First-principles data

[r²SCAN+rVV10] Mg2PbMnO6 (space group No. 146), neutral magnesium-site vacancy (site 2 of 2), 40-atom supercell, referenced to the pure elements (remark: doubtful: it includes the strain energy of another functional's geometry): formation enthalpy = 8.87 eV